Simulation summary

Formula; System; Theory; Remark; Result
rock-salt phase of Al₀.₆₇Sc₀.₃₃N containing 6.25 at.% Zn (cation basis) with a compensating N-site vacancy fraction of 2.08%; relaxed lattice parameters and positions (zero stress), one Al₂₉Sc₁₆Zn₃N₄₇ SQS, no configurational averaging; PBEsol; not checked against measurements; a lattice parameter 4.229 Å
polar orthorhombic (Pca21) Hf0.5Zr0.5O2 with Mg on 3.12% of the cation sites and compensating vacancies on 1.56% of the O sites; (111) film at +1% biaxial strain, one quasi-random Zr16Hf15MgO63 cell; LDA; not checked against measurements; "a lattice parameter 5.211 Å; unit-cell dimension along the b axis 5.022 Å; lattice parameter c 5.037 Å"